Re2Co4TlGa (R-3m), at the lattice parameters of Mn2Co4TlGa | r2SCAN | net spin moment: 1.00 Bohr magnetons per atom
Zr3CrN4 (Pm-3m), on the lattice of HfZr3N4 | PBE | net spin moment: 0.41 Bohr magnetons per atom
Mn2CoNi (Pmmm), +1.5% biaxial strain in the (100) plane | WC | net spin moment: 0.19 Bohr magnetons per atom
Nb2TiVS8 (Cm) | PBEsol | net spin moment: 0.08 Bohr magnetons per atom
Mn2NiGaN (P4/mmm) | r2SCAN | net spin moment: 1.07 Bohr magnetons per atom
MgMn2Te3 (P-3m1), at the lattice parameters of CdMn2Te3 | PBEsol | net spin moment: 0.00 Bohr magnetons per atom
CoPd2Ni3 (C2) | PBEsol | net spin moment: 0.75 Bohr magnetons per atom
Pb3HfZrRuO9 (P3m1) | PBEsol | net spin moment: 0.13 Bohr magnetons per atom
Bi2AlFeO6 (R3) | WC (remark: not the ground state) | net spin moment: 0.50 Bohr magnetons per atom
Li3CoNi4O8 (C2/m) | r2SCAN | net spin moment: 0.38 Bohr magnetons per atom
MnFe2Co4Ni5 (Pmmm) | AM05 | net spin moment: 1.37 Bohr magnetons per atom
Ni | PBEsol | net spin moment: 0.59 Bohr magnetons per atom [observed: saturation moment per atom 0.606 μB (fcc, 0 K)]
LiPbCoF6 (P321) | r2SCAN | net spin moment: 0.15 Bohr magnetons per atom
NbMo2ReS8 (P-6m2), biaxial ε_∥ = -2.25%, (0001) plane | PBE+D3(BJ) | net spin moment: 0.00 Bohr magnetons per atom
MoCo2Al (Fm-3m), +3% [001] uniaxial strain | LDA | net spin moment: 0.40 Bohr magnetons per atom
GeCrTe3, two-dimensional structure, +3.6% in-plane biaxial strain | TPSS | net spin moment: 0.60 Bohr magnetons per atom